First-principles data

Q: What does r²SCAN give for interstitial Mn in ferroelectric orthorhombic hafnium(IV) oxide (remark: this charge state isn't settled)?
A: The Bader charge of the Mn atom in charge state +5 is 1.91 e, the Bader charge of the Mn atom in charge state +1 is 0.95 e and the Bader charge of the Mn atom in charge state 0 is 0.65 e.

Q: What does r2SCAN+rVV10 give for interstitial Mn in zinc-blende InSb in F-43m?
A: The Bader charge of the Mn atom in charge state +2 is 0.83 e.

Q: What does r2SCAN+rVV10 give for a top Mn atom (originally bonded to 5 Cl) carrying 2 I (the surface has 2 Cl fewer) on MnCl2(10-14) (1.58 nm² cell)?
A: The Bader charge on Mn is 1.30 e, the total Bader charge of the ligands is -1.11 e, the outward relaxation of the Mn atom is 0.12 Å, the minimum Mn-surface bond length is 2.43 Å and the number of unbroken bonds between the Mn atom and the surface is 3.